Q: What does PBEsol on r2SCAN+rVV10 geometries give for perovskite BaTiO3 with 1 Ca for Ba in 8 formula units (stress-free, space group R3m, pseudocubic axes a ≤ b ≤ c) (remark: not checked against measurements; functionals give different space groups)?
A: The mean Born effective charge of Ba along a is 2.79 e, the mean Born effective charge of Ba along b is 2.79 e, the mean Born effective charge of Ba along c is 2.79 e, the mean Born effective charge of Ca along a is 2.61 e, the mean Born effective charge of Ca along b is 2.61 e and the mean Born effective charge of Ca along c is 2.61 e.

Task: estimate the PBEsol on r2SCAN+rVV10 geometries result for BaSnO₃ with the perovskite structure ((001) film at +3% biaxial strain, space group Fmmm, pseudocubic axes a ≤ b) (remark: not checked against measurements; its symmetry isn't settled).
Answer: mean Born effective charge of Ba along a 2.74 e, mean Born effective charge of Ba along b 2.75 e, mean Born effective charge of Ba along c 2.76 e, mean Born effective charge of Sn along a 4.53 e, mean Born effective charge of Sn along b 4.53 e and mean Born effective charge of Sn along c 4.41 e

Q: What does PBEsol on r2SCAN+rVV10 geometries give for Ba₄Zr₃O₁₀ in the Ruddlesden-Popper structure (stress-free, space group I4/mmm, the ideal Ruddlesden-Popper cell's axes a ≤ b) (remark: not checked against measurements)?
A: The mean Born effective charge of Ba along a is 2.65 e, the mean Born effective charge of Ba along b is 2.65 e, the mean Born effective charge of Ba along c is 2.88 e, the mean Born effective charge of Zr along a is 6.02 e, the mean Born effective charge of Zr along b is 6.02 e and the mean Born effective charge of Zr along c is 5.70 e.

Task: estimate the PBEsol on r2SCAN+rVV10 geometries result for Hf-substituted perovskite BaTiO₃ (4 Hf on Ti sites per 8 formula units) (one quasi-random cell, stress-free, space group Cc, pseudocubic axes a ≤ b ≤ c) (remark: not checked against measurements).
Answer: mean Born effective charge of Ba along a 2.77 e, mean Born effective charge of Ba along b 2.78 e, mean Born effective charge of Ba along c 2.78 e, mean Born effective charge of Ti along a 5.85 e, mean Born effective charge of Ti along b 5.72 e and mean Born effective charge of Ti along c 5.72 e

Q: What does PBEsol on r2SCAN+rVV10 geometries give for BaZrO₃ with the perovskite structure ((110) film at 0% biaxial strain, space group C2/c, pseudocubic axes a ≤ b) (remark: not checked against measurements; its symmetry isn't settled)?
A: The mean Born effective charge of Ba along a is 2.74 e, the mean Born effective charge of Ba along b is 2.76 e, the mean Born effective charge of Ba along c is 2.74 e, the mean Born effective charge of Zr along a is 6.11 e, the mean Born effective charge of Zr along b is 6.11 e and the mean Born effective charge of Zr along c is 6.10 e.

Task: estimate the PBEsol on r2SCAN+rVV10 geometries result for Ba₂HfO₄ in the Ruddlesden-Popper structure ((001) film at -2% biaxial strain, space group I4/mmm, the ideal Ruddlesden-Popper cell's axes a ≤ b) (remark: not checked against measurements).
Answer: mean Born effective charge of Ba along a 2.62 e, mean Born effective charge of Ba along b 2.62 e, mean Born effective charge of Ba along c 2.92 e, mean Born effective charge of Hf along a 5.84 e, mean Born effective charge of Hf along b 5.84 e and mean Born effective charge of Hf along c 4.89 e

Q: What does PBEsol on r2SCAN+rVV10 geometries give for perovskite SrTiO3 with 3 Ba for Sr in 4 formula units (lowest arrangement found, (110) film at 0% biaxial strain, space group Pm, pseudocubic axes a ≤ b) (remark: not checked against measurements; for one orientation of the dopants)?
A: The mean Born effective charge of Ba along a is 2.78 e, the mean Born effective charge of Ba along b is 2.78 e, the mean Born effective charge of Ba along c is 2.77 e, the mean Born effective charge of Sr along a is 2.60 e, the mean Born effective charge of Sr along b is 2.60 e and the mean Born effective charge of Sr along c is 2.61 e.

Q: What does PBEsol on r2SCAN+rVV10 geometries give for BaTiO₃ in the perovskite structure with 1 Y and 1 F substituting for Ti and O, respectively, per 8 f.u. (lowest arrangement found, stress-free, space group P1, pseudocubic axes a ≤ b ≤ c) (remark: not checked against measurements)?
A: The mean Born effective charge of Ba along a is 2.78 e, the mean Born effective charge of Ba along b is 2.75 e, the mean Born effective charge of Ba along c is 2.83 e, the mean Born effective charge of Ti along a is 5.77 e, the mean Born effective charge of Ti along b is 5.63 e and the mean Born effective charge of Ti along c is 5.40 e.

Task: estimate the PBEsol on r2SCAN+rVV10 geometries result for perovskite BaCeO3 (stress-free, space group Pnma, pseudocubic axes a ≤ b ≤ c) (remark: not checked against measurements).
Answer: mean Born effective charge of Ba along a 2.58 e, mean Born effective charge of Ba along b 2.73 e, mean Born effective charge of Ba along c 2.73 e, mean Born effective charge of Ce along a 5.62 e, mean Born effective charge of Ce along b 5.59 e and mean Born effective charge of Ce along c 5.59 e

Task: estimate the PBEsol on r2SCAN+rVV10 geometries result for Ba-doped rutile TiO₂ with 1 Ba replacing Ti and 1 O vacancy per 12 formula units (lowest arrangement found, stress-free, space group P1, the ideal rutile cell's axes a ≤ b) (remark: not checked against measurements; the rutile cell is probably only metastable; the rutile cell is partly reconstructed; the rutile cell can't hold a distortion that may lower it).
Answer: mean Born effective charge of Ba along a 3.26 e, mean Born effective charge of Ba along b 3.22 e, mean Born effective charge of Ba along c 3.01 e, mean Born effective charge of Ti along a 5.35 e, mean Born effective charge of Ti along b 5.47 e and mean Born effective charge of Ti along c 6.43 e

Q: What does PBEsol on r2SCAN+rVV10 geometries give for Ba₄Sn₃O₁₀ in the Ruddlesden-Popper structure (stress-free, space group I4/mmm, the ideal Ruddlesden-Popper cell's axes a ≤ b) (remark: not checked against measurements)?
A: The mean Born effective charge of Ba along a is 2.69 e, the mean Born effective charge of Ba along b is 2.69 e, the mean Born effective charge of Ba along c is 2.86 e, the mean Born effective charge of Sn along a is 4.44 e, the mean Born effective charge of Sn along b is 4.44 e and the mean Born effective charge of Sn along c is 4.07 e.

Task: estimate the PBEsol on r2SCAN+rVV10 geometries result for perovskite BaTiO3 ((111) film at -2% biaxial strain, space group R3m, pseudocubic axes a ≤ b ≤ c) (remark: not checked against measurements).
Answer: mean Born effective charge of Ba along a 2.80 e, mean Born effective charge of Ba along b 2.80 e, mean Born effective charge of Ba along c 2.80 e, mean Born effective charge of Ti along a 6.53 e, mean Born effective charge of Ti along b 6.53 e and mean Born effective charge of Ti along c 6.54 e

Task: estimate the PBEsol on r2SCAN+rVV10 geometries result for Sn-substituted perovskite BaTiO₃ (3 Sn on Ti sites per 8 formula units) (one quasi-random cell, stress-free, space group Cm, pseudocubic axes a ≤ b ≤ c) (remark: not checked against measurements).
Answer: mean Born effective charge of Ba along a 2.78 e, mean Born effective charge of Ba along b 2.80 e, mean Born effective charge of Ba along c 2.80 e, mean Born effective charge of Sn along a 5.17 e, mean Born effective charge of Sn along b 4.71 e and mean Born effective charge of Sn along c 4.71 e